{"formula": "LaSSb (111)", "sg": "No. 129", "xc": "r2SCAN+rVV10", "work function [eV]": 3.5}
{"formula": "CoFe3O6", "sg": "No. 146", "xc": "r2SCAN", "maximum local magnetic moment [μ_B]": 3.73, "magnetisation μ0M [T]": 0.61, "energy advantage of parallel spin alignment over the best alternative arrangement [meV per magnetic atom]": -256}
{"formula": "elemental bismuth (Bi)", "sg": "No. 229", "case": "no spin", "xc": "r2SCAN+rVV10", "formation energy [eV per atom]": 0.2}
{"formula": "Co2TiIn", "sg": "Fm-3m", "case": "(110) surface", "xc": "r2SCAN", "surface energy σ [J/m2]": 2.0}
{"formula": "SiTe3", "sg": "No. 14", "xc": "r2SCAN+rVV10", "calculated density [g/cm³]": 4.98, "decomposition energy ΔEd (compound minus competing phases) [meV per atom]": 41, "cohesive energy [eV per atom]": 3.10}
{"formula": "AlMn3Y2 (10-14)", "sg": "No. 166", "xc": "r2SCAN", "surface energy σ [J/m2]": 1.5}
{"formula": "BaLa5Ir3", "sg": "C2/m", "xc": "r2SCAN", "calculated density [g/cm³]": 7.36, "decomposition energy ΔEd (compound minus competing phases) [meV per atom]": 12, "cohesive energy [eV per atom]": 5.42, "total DOS at the Fermi energy [per eV per atom]": 0.57}
{"formula": "Mn5O8Zn3", "sg": "No. 166", "xc": "r2SCAN+U", "shear modulus G [GPa]": 66, "elastic modulus (E) [GPa]": 175}
{"formula": "CsSrFe3O6", "sg": "P21", "xc": "r2SCAN+U", "total magnetic moment per atom [μB/atom]": 0.0}
{"formula": "Sc2SnO4", "sg": "Pnma", "xc": "r2SCAN+rVV10", "total magnetic moment per atom [μB/atom]": 0.0}
{"formula": "As3Mn7", "sg": "No. 75", "xc": "r2SCAN+rVV10", "formation energy [eV per atom]": -0.3}
{"formula": "Ca2IN", "sg": "No. 166", "xc": "derived from diffusion Monte Carlo on cohesion (with LDA's fixed nodes) and from the RPA on formation and cohesion (on r2SCAN's orbitals)", "RPA underbinding in the cohesive energy [eV per atom]": 0.25}
{"formula": "HTB-FeF3", "sg": "Cmcm", "xc": "r2SCAN+U", "calculated density [g/cm³]": 3.15, "decomposition energy ΔEd (compound minus competing phases) [meV per atom]": 16, "measured": "FeF3 (hexagonal): density 3.52 g/cm³"}
{"formula": "AlInMn2Ti4 (113)", "sg": "No. 115", "xc": "r2SCAN", "surface energy σ [J/m2]": 1.9}
{"formula": "Fe8Ga2MgO16Ti", "sg": "No. 122", "xc": "r2SCAN+U", "calculated density [g/cm³]": 5.01}
{"formula": "NiW2O6", "sg": "Pnnm", "xc": "r2SCAN+U", "formation energy [eV per atom]": -2.0}